When the (010) surface of Mg2Cd3S2Se3 [Cm] (4.2 Å film) is calculated with MS-B86bl, the E_vac − E_CBM is 3.20 eV.
When the (100) surface of In4Sn [P4/nbm] (12.9 Å film) is calculated with r2SCAN, the mean distance to the closest neighbouring atom is 3.028 Å, the separation of the film's two opposite outermost atomic planes is 11.91 Å and the closest atom–atom distance is 2.973 Å.
When In₄GaAl₃Sb₈ [Cm] is calculated with TM (remark: doubtful: it includes the strain energy of another functional's geometry), the heat of formation is -0.03 eV/atom.
When a nanosheet of Sb₆Se₄Te₅ [C2/m] (N = 2 layers) is calculated with HISS, the E_vac − E_VBM is 5.13 eV.
When MgFe₂ (10-10) [P6₃/mmc] (t_film = 12.4 Å) is calculated with r2SCAN, the density of electronic states g(E) within roughly 0.2 eV on either side of the Fermi level is 0.654 states/eV per atom, the DOS spin polarization near EF is -52.84 % and the largest on-site spin moment is 3.030 Bohr magnetons.
When a neutral missing Au atom (next to 1 Au, 1 Cu and 6 Sn) in AuCuInSn₃ [P3m1] (36-atom cell, chemical potentials of the pure elements) is calculated with PET-OMAD-S (machine-learned potential), the defect formation energy is 0.73 eV.
We ran HSE06 on Li₆Nb₂PO₆ [P1] (two solute atoms near each other) (remark: doubtful) and found that its theoretical max. energy gap near EF is 1.476 eV.
When Cd₆S₂SeTe₃ [Cm] is calculated with HSE06, the heat of formation is -0.64 eV/atom.
We ran TM on NiPO4 [I41md] and found that its directionally averaged hole effective mass (harmonic mean) is 2.308 m_0 and its largest on-site spin moment is 0.918 Bohr magnetons.
We ran HSE06 on MgY₂Te₄ (0 1 0) [C2/m] (t_film = 8.5 Å) and found that its mean distance to the closest neighbouring atom is 2.880 Å, its separation of the film's two opposite outermost atomic planes is 7.208 Å and its closest atom–atom distance is 2.807 Å.
When C incorporated on the Se sublattice in chalcopyrite copper aluminum diselenide (C doping level: 3.12%) is calculated with PBEsol (remark: doubtful), the total spin moment ms of the cell is 0.255 Bohr magnetons and the largest on-site spin moment is 0.067 Bohr magnetons.
When ScHfIrPd [F-43m] is calculated with PET-OMat-S (machine-learned potential) (remark: without LO-TO splitting), the ω_max(Γ) is 226 cm^-1.
We ran r2SCAN on MgHg₂Se₃ (1 0 0) [Imm2] (t_film = 8.6 Å) and found that its E_vac − E_CBM is 4.45 eV.
When La₃Zn₂Al [P4/mmm] is calculated with HISS+SOC, the density of electronic states g(E) within roughly 0.2 eV on either side of the Fermi level is 0.845 states/eV per atom.
When antifluorite potassium hexabromorhenate is calculated with PBEsol (remark: not the ground state), the net magnetization is 0.33 Bohr magnetons per atom.
When Ag substituting for Au (12-fold site) in MgAu5Bi [P4/mmm] (1 in 20) is calculated with vdW-DF-cx (remark: doubtful: it includes the strain energy of another functional's geometry), the energy of substitution is 0.18 eV.